First-principles data

With r2SCAN, we obtain for La3Cu4As4O2 (I4/mmm) an interband ε2 (0.5 eV) of 15, an interband ε2 (0.75 eV) of 20, an interband ε2 (1 eV) of 7.9, an interband ε2 (1.25 eV) of 2.1, an interband ε2 (1.5 eV) of 3.7 and an interband ε2 (2 eV) of 24. Calculations on tetragonal V7Ir (I4/mmm) with r2SCAN yield an interband ε2 (3 eV) of 26 and an interband ε2 (5 eV) of 9.6. With r2SCAN, we obtain for hexagonal Ti6AlSn (P-6m2) an interband ε2 (3 eV) of 14 and an interband ε2 (5 eV) of 7.6. With r2SCAN, we obtain for orthorhombic Nb14RhPt (Cmmm) an interband ε2 (0.5 eV) of 137, an interband ε2 (0.75 eV) of 90, an interband ε2 (1 eV) of 62, an interband ε2 (1.25 eV) of 47, an interband ε2 (1.5 eV) of 35 and an interband ε2 (2 eV) of 26. Calculations on CaCu5 (R32) with r2SCAN yield an interband ε2 (3 eV) of 12 and an interband ε2 (5 eV) of 5.5. With r2SCAN, we obtain for monoclinic osmium disilicide (OsSi2) (C2/m) an interband ε2 (3 eV) of 13 and an interband ε2 (5 eV) of 20. Calculations on Ni5Zn2Sb (I4/mmm) with r2SCAN yield an interband ε2 (3 eV) of 8.3 and an interband ε2 (5 eV) of 10. Calculations on trigonal HfTi2Se6 (P-31m) with r2SCAN+rVV10 yield an interband ε2 (0.5 eV) of 2.1, an interband ε2 (0.75 eV) of 11, an interband ε2 (1 eV) of 12, an interband ε2 (1.25 eV) of 12, an interband ε2 (1.5 eV) of 19 and an interband ε2 (2 eV) of 14. With r2SCAN+rVV10, we obtain for orthorhombic In4GeS3 (Pmmn) an interband ε2 (0.5 eV) of 12, an interband ε2 (0.75 eV) of 5.7, an interband ε2 (1 eV) of 5.6, an interband ε2 (1.25 eV) of 6.0, an interband ε2 (1.5 eV) of 6.9 and an interband ε2 (2 eV) of 8.5. Calculations on tetragonal Ti2VMo5 (I4/mmm) with r2SCAN yield an interband ε2 (3 eV) of 20 and an interband ε2 (5 eV) of 14. With r2SCAN, we obtain for Y3Ni2Sn7 (Cmmm) an interband ε2 (0.5 eV) of 75, an interband ε2 (0.75 eV) of 53, an interband ε2 (1 eV) of 49, an interband ε2 (1.25 eV) of 40, an interband ε2 (1.5 eV) of 32 and an interband ε2 (2 eV) of 20. With r2SCAN, we obtain for tetragonal ruthenium monoboride (RuB) (I4_1md) an interband ε2 (3 eV) of 17 and an interband ε2 (5 eV) of 11. Calculations on Ba2MgAu4Sn3 (P-4m2) with r2SCAN yield an interband ε2 (0.5 eV) of 47, an interband ε2 (0.75 eV) of 29, an interband ε2 (1 eV) of 24, an interband ε2 (1.25 eV) of 18, an interband ε2 (1.5 eV) of 16 and an interband ε2 (2 eV) of 20. Calculations on orthorhombic CaAgO2 (Pmma) with r2SCAN yield an interband ε2 (0.5 eV) of 1.7, an interband ε2 (0.75 eV) of 0.44, an interband ε2 (1 eV) of 0.08, an interband ε2 (1.25 eV) of 0.02, an interband ε2 (1.5 eV) of 1.5 and an interband ε2 (2 eV) of 9.4. Calculations on orthorhombic TiRuAl (Cmcm) with r2SCAN yield an interband ε2 (0.5 eV) of 27, an interband ε2 (0.75 eV) of 25, an interband ε2 (1 eV) of 20, an interband ε2 (1.25 eV) of 22, an interband ε2 (1.5 eV) of 24 and an interband ε2 (2 eV) of 20. With r2SCAN, we obtain for tetragonal Pd6SnBi (P4/mmm) an interband ε2 (0.5 eV) of 38, an interband ε2 (0.75 eV) of 27, an interband ε2 (1 eV) of 34, an interband ε2 (1.25 eV) of 47, an interband ε2 (1.5 eV) of 39 and an interband ε2 (2 eV) of 34.